Computed values

the gas-phase ion-pair formation e⁻ + Zr(OMe)2 → Zr(OMe)⁺ + OCH3⁻ + e⁻ was studied in PBE0-D3(BJ)//ωB97X-D3(BJ) (remark: not checked against measurements; a ground state's spin is unsure), where its thermochemical threshold energy at 0 K equals 9.28 eV. the gas-phase dissociative electron attachment e⁻ + SnCl2(OMe2) → SnCl(OMe2)⁻ (as loosely held pieces) + Cl was studied in PBE0-D3(BJ)//ωB97X-D3(BJ) (remark: not checked against measurements), where its thermochemical threshold energy at 0 K equals 2.99 eV. Within CCSD(T)//ωB97X-D3(BJ), the gas-phase ion-pair formation e⁻ + GaF2(OH) → GaF2⁺ + OH⁻ + e⁻ (remark: not checked against measurements) is found to have a thermochemical threshold energy at 0 K of 11.81 eV. Within CCSD(T)//ωB97X-D3(BJ), the fragmentation of gaseous SiCl3(OSiH3) into SiCl3 and SiH3O⁻ upon electron capture (remark: not checked against measurements) is found to have a thermochemical threshold energy at 0 K of 2.64 eV.